Simulation summary

K3 O8 P2 Tb1 (space group #164) by r2SCAN -> crystal density 3.67 g/cm3, energy relative to competing phases 28 meV atom⁻¹
ZrMo2O8 (zirconium molybdenum oxide) (space group #164) by rev-vdW-DF2 -> crystal density 3.77 g/cm3, energy relative to competing phases 14 meV atom⁻¹; vs experiment: ZrMo2O8 (monoclinic, C2/c): density 4.771 g/cm³ (powder, X-ray density, X-ray diffraction)
Sn8Ge7TaF48 (space group Fmmm) by r²SCAN0 -> crystal density 3.62 g/cm3, energy relative to competing phases 68 meV atom⁻¹
Mg2HgCdS4 (magnesium mercury cadmium sulfide) (space group #121) by r2SCAN -> crystal density 4.22 g/cm3, energy relative to competing phases 27 meV atom⁻¹, atomisation energy per atom 3.17 eV atom⁻¹
B2 Ca1 O6 (space group #71) by r2SCAN -> crystal density 2.36 g/cm3, atomisation energy per atom 5.48 eV atom⁻¹
malayaite (CaSnSiO5) by r2SCAN -> crystal density 4.52 g/cm3, energy relative to competing phases -3 meV atom⁻¹, atomisation energy per atom 5.78 eV atom⁻¹; vs experiment: density 4.3 g/cm³ (malayaite)
GdDyC4 (gadolinium dysprosium carbide) (space group #65) by PBEsol -> crystal density 7.45 g/cm3, energy relative to competing phases 69 meV atom⁻¹, N(EF) 0.28 per eV per atom
La3IrPt (space group R3) by r2SCAN -> crystal density 9.75 g/cm3, energy relative to competing phases 20 meV atom⁻¹, atomisation energy per atom 5.82 eV atom⁻¹, N(EF) 0.91 per eV per atom
åkermanite (Ca2MgSi2O7) by r2SCAN -> crystal density 2.97 g/cm3, energy relative to competing phases 21 meV atom⁻¹, atomisation energy per atom 6.15 eV atom⁻¹; vs experiment: density 2.94 g/cm³ (åkermanite)
N4S4O2 (space group P21/c) by r²SCAN+rVV10 -> crystal density 2.26 g/cm3, energy relative to competing phases 414 meV atom⁻¹, atomisation energy per atom 3.64 eV atom⁻¹
orthorhombic ZnGeN2 (space group Pna21) by r²SCAN+rVV10 -> crystal density 6.12 g/cm3, energy relative to competing phases -235 meV atom⁻¹, atomisation energy per atom 4.23 eV atom⁻¹
Ti4AgZn (space group P4/mmm) by r2SCAN -> crystal density 6.09 g/cm3, energy relative to competing phases -2 meV atom⁻¹, atomisation energy per atom 3.96 eV atom⁻¹, N(EF) 0.62 per eV per atom
LiTi3N4 (lithium titanium nitride) (space group #65) by r2SCAN -> crystal density 4.63 g/cm3, energy relative to competing phases 17 meV atom⁻¹, atomisation energy per atom 6.07 eV atom⁻¹, N(EF) 0.18 per eV per atom
As1 O3 Sc1 (space group #160) by r2SCAN -> crystal density 3.82 g/cm3, energy relative to competing phases 31 meV atom⁻¹
Bi2 S1 Se2 (space group #166) by vdW-DF3-opt2 -> crystal density 7.26 g/cm3, energy relative to competing phases -6 meV atom⁻¹
Y2Nb2C3 (yttrium niobium carbide) (space group #12) by r2SCAN -> crystal density 6.04 g/cm3, energy relative to competing phases 5 meV atom⁻¹, atomisation energy per atom 6.85 eV atom⁻¹, N(EF) 0.42 per eV per atom